Calculated properties

r2SCAN + spin-orbit coupling predicts that Nb₂SrLiO₆F [No. 119] has an energy separation of the spin-split valence bands of 0.00 meV and a conduction-band spin splitting of 0.00 meV.

r2SCAN + spin-orbit coupling gives C₁₀H₁₃ClN₄O₅S₂ [No. 2] an energy separation of the spin-split valence bands of 0.00 meV, a linear-in-k valence-band spin-splitting parameter of 0.00 eV Å, a conduction-band spin splitting of 0.00 meV and a coefficient α of the linear-in-k spin splitting in the conduction band of 0.00 eV Å.

r2SCAN + spin-orbit coupling predicts that PtRb₄O₂ [No. 166] has an energy separation of the spin-split valence bands of 0.00 meV, a linear-in-k valence-band spin-splitting parameter of 0.00 eV Å, a conduction-band spin splitting of 0.00 meV and a coefficient α of the linear-in-k spin splitting in the conduction band of 0.00 eV Å.

r2SCAN + spin-orbit coupling predicts that Rb3K2TlBr6 [C2/m] has an energy separation of the spin-split valence bands of 0.00 meV, a linear-in-k valence-band spin-splitting parameter of 0.00 eV Å, a conduction-band spin splitting of 0.00 meV and a coefficient α of the linear-in-k spin splitting in the conduction band of 0.00 eV Å.

r2SCAN + spin-orbit coupling gives InCdAgSe₃ [No. 8] an energy separation of the spin-split valence bands of 2 meV, a linear-in-k valence-band spin-splitting parameter of 0.24 eV Å, a conduction-band spin splitting of 1 meV and a coefficient α of the linear-in-k spin splitting in the conduction band of 0.22 eV Å.

r2SCAN + spin-orbit coupling gives C₃H₈N₂O [No. 14] an energy separation of the spin-split valence bands of 0.00 meV, a linear-in-k valence-band spin-splitting parameter of 0.00 eV Å, a conduction-band spin splitting of 0.00 meV and a coefficient α of the linear-in-k spin splitting in the conduction band of 0.00 eV Å.

r2SCAN + spin-orbit coupling gives Bi₂Te₃ [No. 164] an energy separation of the spin-split valence bands of 0.00 meV, a linear-in-k valence-band spin-splitting parameter of 0.00 eV Å, a conduction-band spin splitting of 0.00 meV and a coefficient α of the linear-in-k spin splitting in the conduction band of 0.00 eV Å.

r2SCAN + spin-orbit coupling gives Cs₂TeO₄ [No. 62] an energy separation of the spin-split valence bands of 0.00 meV, a linear-in-k valence-band spin-splitting parameter of 0.00 eV Å, a conduction-band spin splitting of 0.00 meV and a coefficient α of the linear-in-k spin splitting in the conduction band of 0.00 eV Å.